Simulation summary

| Formula | Symmetry | Method | Remark | E_mix (ref. HfZr3O8 and HfTi3O8, both I-42m) [meV/atom] |
|---|---|---|---|---|
| HfZrTi2O8 | I-4 | r2SCAN | doubtful: the cell and its end members may not have kept one structure | -52.48 |
| HfZr2TiO8 | I-4, no. 82 | PBE0 | doubtful: it includes the strain energy of another functional's geometry | -27.14 |